First-principles data

r2SCAN predicts that V_O in a monoclinic-HfO2(001) stack between Ti3AlC(001) electrodes (in the m-HfO2 dielectric, 4.9 Å from the terminating plane of the electrode at interface 2, first shell of 3 Hf, density per area 7.5×10¹³ cm⁻²) (remark: one site in one model) has a stable charge state for EF at the electrode Fermi level of 0.00 e, a Bader electron transfer from the defect to the electrode of 0.02 and a minimum Hf–Hf separation across the vacancy of 3.33 Å.
ωB97M-V//r2SCAN+rVV10 gives AlCl3 adsorbed on the clean m-ZrO2(-111) surface (non-dissociative adsorption, θ = 0.75 nm⁻²) (remark: not checked against measurements; counts from the monomer, though the vapour can be largely dimers; at best metastable, as a reacted form is lower in r2SCAN+rVV10) an adsorbate binding energy Eb (more negative = stronger binding) of -3.61 eV.
r2SCAN predicts that an interstitial Ru atom (Ru_i) in alpha-Al2O3 in No. 167 (ground-state structure at each charge state q) (remark: not checked against measurements) has a relaxation volume ΔV_rel of the +2 charge state, Fermi energy at the valence band edge of 16.0 Å³, a relaxation volume at charge +2, Fermi level at the bottom of the conduction band of 31.9 Å³, a linear strain dependence of the formation energy under in-plane biaxial tension on (001), defect charge +2, Fermi level pinned at the valence band edge of -151 meV/% and a dE^f/dε under [100] uniaxial tension, charge state +2, EF = EV of -53 meV/%.
rev-vdW-DF2 gives the dissociation of adsorbed CH4 into adsorbed CH3 and H on Ir(111) a C-H bond length in the transition state (breaking bond) of 1.51 Å, an abs(ν_imag) at the TS, rigid slab of 857 cm^-1, a net adsorbate charge at the transition state from Bader analysis of 0.06 e and a ZPE difference between transition state and initial state of -0.10 eV.